Computed values

When Ag3Zn2Ga (Cmcm) is calculated with r2SCAN, the Im ε_inter at ħω = 0.5 eV is 123, the Im ε_inter at ħω = 0.75 eV is 91, the Im ε_inter at ħω = 1 eV is 57, the Im ε_inter at ħω = 1.25 eV is 52, the Im ε_inter at ħω = 1.5 eV is 36 and the Im ε_inter at ħω = 2 eV is 20.

We ran r2SCAN on Co2 Sb1 Te3 (Pm) and found that its heat of formation is -0.17 eV atom⁻¹.

We ran HSE06 on Cs1 Cu1 O8 S2 (P-1) and found that its theoretical bandgap energy is 2.20 eV.

When Cs2TcI5Cl (I4mm) is calculated with r2SCAN+rVV10, the Néel transition temperature is 11 K, the MFA critical temperature Tc is 28 K, the Weiss constant θ is -58 K, the total magnon bandwidth W_mag is 7.4 meV and the highest magnon speed is 6.3 km s⁻¹.

We ran r2SCAN on NbMo5 (Cmmm) and found that its real part of the dielectric function at 633 nm is -1.5 and its Im(ε) at 633 nm is 30.

We ran r2SCAN on Ga1 In1 Sr6 (I4/mmm) and found that its DOS at EF is 0.72 per eV per atom.

When F8 Lu1 Na1 Pd2 (I422) is calculated with r2SCAN, the theoretical bandgap energy is 1.34 eV.

When As1 Ge3 La8 Te4 (R-3m) is calculated with r2SCAN+rVV10, the average Bader volume of La is 24.2 Å3, the average Bader volume of Ge is 37.6 Å3, the average Bader volume of As is 36.7 Å3 and the average Bader volume of Te is 43.3 Å3.

We ran r2SCAN+rVV10 on Pt1 S2 Te3 Y6 (C2/m) and found that its nearest-neighbour bond length d(Y–Pt) is 2.76 Å, its nearest-neighbour bond length d(Y–S) is 2.84 Å and its nearest-neighbour bond length d(Y–Te) is 3.09 Å.

When In2 Mg2 Ni3 (R3m) is calculated with r2SCAN, the theoretical bandgap energy is 0.00 eV.

When As3 Ca4 (Pbam) is calculated with r2SCAN+rVV10, the shear modulus of elasticity is 30.5 GPa, the Young's modulus E is 75.0 GPa, the transverse contraction ratio is 0.23, the calculated density is 3.58 g/cm^3, the bulk modulus of elasticity is 45.4 GPa and the universal anisotropy factor AU is 0.14.

When Co3 Si2 Ti2 (R3m) is calculated with r2SCAN, the saturation magnetization is 0.13 T and the Fermi-level spin polarization is 100 %.